Calculated properties

MACE-MPA-0 (machine-learned potential) gives a neutral Zn antisite on the C site in V4ZnC2S (P-6m2) (32-atom cell, from the pure elements) a formation energy of 4.1 eV.

PET-MAD-S 1.6 (machine-learned potential) predicts that a neutral Y antisite on the Sc site in YScCu (P4/nmm) (24-atom cell, from the pure elements) has a formation energy of 0.4 eV.

PBEsol gives a neutral vacant Nb site (site 1 of 4) in TaNb7N5 (Amm2) (26-atom cell, from the pure elements) a formation energy of 2.8 eV.

r2SCAN+SOC gives a neutral Pt vacancy in VPtGa (I4mm) (27-atom cell, from the pure elements) a formation energy of 1.9 eV.

SevenNet-l3i5 (machine-learned potential) gives a neutral vacant Sn site in URhSn (P-62m) (27-atom cell, from the pure elements) a formation energy of 1.7 eV.

vdW-DF2 predicts that a neutral vacant Se site in CaYSeS (R3m) (28-atom cell, from the pure elements) (remark: doubtful: it includes the strain energy of another functional's geometry) has a formation energy of 4.1 eV.

PBEsol gives a neutral vacant Ca site (14-fold site) in Ca5InSi2 (Fmmm) (32-atom cell, from the pure elements) a formation energy of 2.0 eV.

r2SCAN+D3(BJ) gives a neutral vacant Ta site in TaWMo2N4 (P-3m1) (32-atom cell, from the pure elements) a formation energy of 0.9 eV.

LDA gives a neutral W antisite on the Se site (next to 2 Mo and 1 W) in WMo3Se4Te4 (Pmm2) (24-atom cell, from the pure elements) (remark: doubtful: it includes the strain energy of another functional's geometry) a formation energy of 5.5 eV.

PBEsol gives a neutral Te-on-Cd antisite (site 1 of 5) in Cd5Zn2Te7 (R3m) (42-atom cell, from the pure elements) a formation energy of 2.2 eV.

LDA predicts that a neutral vacant Si site (next to 2 C) in GeSiC (Cm) (36-atom cell, from the pure elements) (remark: doubtful: it includes the strain energy of another functional's geometry) has a formation energy of 2.6 eV.

PET-OMat-S (machine-learned potential) gives a neutral C antisite on the N site (site 2 of 3) in Zr8C3N4 (C2/m) (30-atom cell, from the pure elements) a formation energy of 1.6 eV.